Calculated properties

K3AcNp2Te6 (C2/m) by r2SCAN+rVV10 shifted to the HSE06 gap => static index of refraction (electronic only) 2.42, electronic contribution to the dielectric constant 5.85, n(589 nm) 2.84, double refraction at long wavelengths 0.246, birefringence at a wavelength of 589 nm 0.752, E_onset (direct absorption, α = 1/μm) 2.12 eV